SnSi$_{5}$ in No. 11, biaxial ε$_{∥}$ = -1%, (001) plane by r2SCAN -> lattice constant a 5.568 Å, lattice constant b 3.931 Å, lattice constant c 12.00 Å, density 3.276 g/cm³, mean distance to the nearest neighbour 2.377 Å, shortest distance from Si to its first shell of neighbours 2.336 Å